Simulation summary

We ran r²SCAN on Ti₂WRh (space group #123) and found that its resistivity at 300 K is 14.9 μΩ cm.
When Cu3Ag (space group I4/mmm) is calculated with r²SCAN (remark: without LO-TO splitting), the top optical phonon is 224 cm⁻¹.
We ran HSE06 on CaPbWO₆ (space group #149) (cell parameters taken from SrPbWO₆) and found that its theoretical band gap is 2.81 eV.
We ran AM05 on TiSe2 (space group P42/mnm) and found that its lowest optical phonon at the zone centre (negative if imaginary) is 32.39 cm⁻¹.
When HfTiN₂S (space group #107) (under biaxial strain of +1% in the (001) plane) is calculated with HSE06, the lattice constant a is 3.908 Å, the lattice constant c is 12.05 Å, the density is 5.167 g/cm³, the mean distance to the nearest neighbour is 2.094 Å, the shortest distance from Ti to its first shell of neighbours is 2.048 Å and the longest distance from Ti to its first shell of neighbours is 2.224 Å.
We ran PBEsol on YScC (space group #10) (+0.8% [010] uniaxial strain) and found that its density of states within about 0.2 eV of the Fermi level is 0.920 states/eV per atom, its energy relative to the unstrained cell is 0.665 meV/atom and its uniaxial stress, positive in tension is 1.101 GPa.
When Zr₃TaN (space group #221) is calculated with r²SCAN, the density is 8.582 g/cm³, the mean distance to the nearest neighbour is 2.432 Å, the lattice constant a is 4.492 Å and the mean distance from the Zr site to its 2 nearest neighbours is 2.246 Å.
We ran PET-OMat-S (machine-learned potential) on BeCu₂GeSe₄ (space group #121) and found that its volume is 20.9 Å³ per atom.